Computed values

Compound	Symmetry	Case	Functional	Remark	Result
hexagonal C40 TiSi₂	-	(0001) facet, d_slab = 10.9 Å	GGA-PBEsol	-	density of states within about 0.2 eV of the Fermi energy 0.480 states/eV per atom
ScPtGaAl	Cmc21	(110) surface, 11.5 Å film	r²SCAN	-	density of states within about 0.2 eV of the Fermi energy 0.496 states/eV per atom
La2AlSi	Amm2	-	r²SCAN	-	density of states within about 0.2 eV of the Fermi energy 0.859 states/eV per atom; average band velocity magnitude at EF 2.653 10⁵ m/s
Ti2PdN	R-3m	-	r²SCAN-L	-	density of states within about 0.2 eV of the Fermi energy 0.597 states/eV per atom; average band velocity magnitude at EF 3.160 10⁵ m/s
Ti2NbAl3	P-3m1	(11-20) surface, 9.0 Å film	GGA-PBEsol	-	density of states within about 0.2 eV of the Fermi energy 0.883 states/eV per atom
Pt2Ag	-	(11-20) film, about 12 Å thick ({110} on the underlying cubic axes), with Cu for the outermost Ag	optPBE-vdW	-	density of states within about 0.2 eV of the Fermi energy 1.162 states/eV per atom
ordered NiGa₀.₈Al₀.₂	P4/mmm, tetragonal	(101) facet, d_slab = 8.5 Å	vdW-DF2	-	density of states within about 0.2 eV of the Fermi energy 0.578 states/eV per atom
TiCoGeSi	Pmn2₁, orthorhombic	-	v2-sregTM	-	density of states within about 0.2 eV of the Fermi energy 0.538 states/eV per atom
SrMg4	I4/m	-	r²SCAN+SOC	-	density of states within about 0.2 eV of the Fermi energy 0.440 states/eV per atom
Ti4NO	I41md	(110) surface, 12.3 Å film	GGA-PBEsol	-	density of states within about 0.2 eV of the Fermi energy 1.097 states/eV per atom
Fe5Al2	R-3m	(10-11) surface, 10.2 Å film	HSEsol	-	density of states within about 0.2 eV of the Fermi energy 0.300 states/eV per atom; spin polarisation near the Fermi level -15.16 %; largest local magnetic moment (spin contribution) 3.224 μ_B
Y3CuAl5	P-62m	-	DFT-LDA	-	density of states within about 0.2 eV of the Fermi energy 0.432 states/eV per atom
PtPd3	P-6m2	(11-20) surface, 5.5 Å film	HSEsol	-	density of states within about 0.2 eV of the Fermi energy 0.994 states/eV per atom
L12 AgCu3	Pm-3m	(111) surface, 6.4 Å film	TM	doubtful: the k-mesh, or the interpolation on it, may be too coarse	density of states within about 0.2 eV of the Fermi energy 0.587 states/eV per atom
ZrPd5Ag2	I4/mmm	(100) surface, 8.1 Å film	GGA-PBEsol	-	density of states within about 0.2 eV of the Fermi energy 0.329 states/eV per atom
TiV5	Cmmm	-	HSE	-	density of states within about 0.2 eV of the Fermi energy 1.162 states/eV per atom
RuRh₂NiAl₄	P4mm, tetragonal	(110) facet, d_slab = 8.4 Å	HSE	-	density of states within about 0.2 eV of the Fermi energy 0.271 states/eV per atom
ordered Ta₀.₁₂₅Nb₀.₈₇₅	I4/mmm, tetragonal	(100) facet, d_slab = 6.9 Å	GGA-PBEsol	doubtful	density of states within about 0.2 eV of the Fermi energy 1.269 states/eV per atom
FeRhPd	P4/nmm, tetragonal	-	r²SCAN	-	density of states within about 0.2 eV of the Fermi energy 0.923 states/eV per atom; spin polarisation near the Fermi level -17.23 %; largest local magnetic moment (spin contribution) 3.207 μ_B
Sc₄Ir₃Ag	R3̄m, rhombohedral	-	vdW-DF3-opt2	-	density of states within about 0.2 eV of the Fermi energy 0.496 states/eV per atom
Ni₄AgAl₅	P4/mmm, tetragonal	(110) facet, d_slab = 8.1 Å	r²SCAN	-	density of states within about 0.2 eV of the Fermi energy 0.450 states/eV per atom
TaNb₂C₃	P4/nmm, tetragonal	(100) facet, d_slab = 6.3 Å	SG4	-	density of states within about 0.2 eV of the Fermi energy 0.438 states/eV per atom
D019 WIr₃	P6₃/mmc, hexagonal	-	r²SCAN-L	doubtful	density of states within about 0.2 eV of the Fermi energy 0.541 states/eV per atom
AuAg₅	P6̄2m, hexagonal	(101̄0) facet, d_slab = 17.1 Å	HSE	doubtful	density of states within about 0.2 eV of the Fermi energy 0.223 states/eV per atom
ZrNiSi	Imm2, orthorhombic	(100) facet, d_slab = 3.9 Å	DFT-LDA	-	density of states within about 0.2 eV of the Fermi energy 1.134 states/eV per atom
AuNi3Sn3	Cm	(010) surface, 8.0 Å film	EV93	-	density of states within about 0.2 eV of the Fermi energy 0.640 states/eV per atom
Rh₂In₂Sn	P4/mbm, tetragonal	(100) facet, d_slab = 7.1 Å	HSE	-	density of states within about 0.2 eV of the Fermi energy 0.480 states/eV per atom
HfV₂P	Cmcm, orthorhombic	(100) facet, d_slab = 5.0 Å	HISS	-	density of states within about 0.2 eV of the Fermi energy 0.501 states/eV per atom
Ca₃IrIn₃Ge₂	P6̄2m, hexagonal	(101̄0) facet, d_slab = 6.3 Å	GGA-PBEsol	-	density of states within about 0.2 eV of the Fermi energy 0.823 states/eV per atom
Ti3Mo2Zn	P4/mmm	(101) surface, 12.0 Å film	r²SCAN+SOC	doubtful: the average over energy may be far from the value at the Fermi level itself, and can even change the other way	density of states within about 0.2 eV of the Fermi energy 1.022 states/eV per atom
Sc₂HfGe₂	P4/mbm, tetragonal	(100) facet, d_slab = 14.2 Å	r²SCAN+SOC	-	density of states within about 0.2 eV of the Fermi energy 1.033 states/eV per atom
TaNb10	C2/m	(100) surface, 16.2 Å film	HSE	-	density of states within about 0.2 eV of the Fermi energy 1.089 states/eV per atom